Calculated properties

Formula	Symmetry	System	Functional	Remark	Result
Pd-Al compound Pd2Al3	P-3m1	interstitial oxygen atom complexed with a vacant aluminum site (O_i–Va_Al), vacant Al 1a site	RPBE	not checked against measurements; a lower pair with a displaced host atom isn't counted; only metastable, as the same atoms are lower as a pair	relative formation energy of O (most stable site = 0) under extreme Pd-rich conditions, at which a native defect forms at no energy cost 2.02 eV; relative formation energy of O (most stable site = 0) under extreme Al-rich conditions, at which a native defect forms at no energy cost 3.09 eV; ΔEf relative to the most stable O site (midpoint chemical potentials) 2.36 eV
Pt-Al compound Pt2Al3	P-3m1	O substituting for Pt in an off-center position	PBEsol	not checked against measurements; a lower pair with a displaced host atom isn't counted	relative formation energy of O (most stable site = 0) under extreme Pt-rich conditions, at which a native defect forms at no energy cost 0.62 eV
Os2Al3	I4/mmm	interstitial O next to a vacancy of Al, vacancy on the 2a Al site	r²SCAN	not checked against measurements; a lower pair with a displaced host atom isn't counted; only metastable, as the same atoms are lower as a pair	relative formation energy of O (most stable site = 0) under extreme Os-rich conditions, at which a native defect forms at no energy cost 2.71 eV; relative formation energy of O (most stable site = 0) under extreme Al-rich conditions, at which a native defect forms at no energy cost 5.34 eV; ΔEf relative to the most stable O site (midpoint chemical potentials) 4.03 eV
dihafnium silicide	I4/mcm	interstitial oxygen atom complexed with a vacant hafnium site (O_i–Va_Hf)	RPBE	not checked against measurements	relative formation energy of O (most stable site = 0) under extreme Hf-rich conditions, at which a native defect forms at no energy cost 4.14 eV; relative formation energy of O (most stable site = 0) under extreme Si-rich conditions, at which a native defect forms at no energy cost 2.04 eV; ΔEf relative to the most stable O site (midpoint chemical potentials) 3.05 eV
zirconium trialuminide	Pm-3m	interstitial oxygen atom complexed with a vacant zirconium site (O_i–Va_Zr)	r²SCAN	not checked against measurements	relative formation energy of O (most stable site = 0) under extreme Al-rich conditions, at which a native defect forms at no energy cost 0.00 eV; relative formation energy of O (most stable site = 0) under extreme Zr-rich conditions, at which a native defect forms at no energy cost 0.99 eV; ΔEf relative to the most stable O site (midpoint chemical potentials) 0.31 eV